At the r2SCAN on HSE06 geometries level, Al on Mg's site next to N on O's site in MgO [Fm-3m] (charge +1, spin 1/2, about C2v symmetry, nucleus: Mg with 5 O at 2.10 to 2.11 Å and 1 N at 2.24 Å, 2.24 Å from the atom with the most spin) (remark: the isotropic part lacks core polarization) shows an A_iso(²⁵Mg) of 2.26 MHz and an anisotropic ²⁵Mg hyperfine coupling constant b (A∥ = a + 2b) of -0.12 MHz.

According to DFT-HSE06, magnesium substituting for silicon neighboring a silicon-on-nitrogen antisite defect in beta-silicon nitride [P6_3/m] (charge -2, spin 1/2, on the N site with 3 Si at a mean 1.74 Å, about Cs symmetry, nucleus: Mg with 4 N at 1.89 to 2.29 Å and 1 Si at 2.46 Å, part of the defect, 2.46 Å from the atom with the most spin) (remark: the isotropic part lacks core polarization) has an A_iso(²⁵Mg) of -8.61 MHz and an anisotropic ²⁵Mg hyperfine coupling constant b (A∥ = a + 2b) of -2.54 MHz.

At the PBEsol on HSE06 geometries level, magnesium substituting for hafnium neighboring tungsten substituting for hafnium in monoclinic hafnia (charge +1, spin 1/2, about C1 symmetry, nucleus: Mg with 7 O at 2.01 to 2.41 Å, part of the defect, 2.16 Å from the atom with the most spin) (remark: this charge is never the stable one; the isotropic part lacks core polarization) shows an A_iso(²⁵Mg) of 2.13 MHz and an anisotropic ²⁵Mg hyperfine coupling constant b (A∥ = a + 2b) of -0.17 MHz.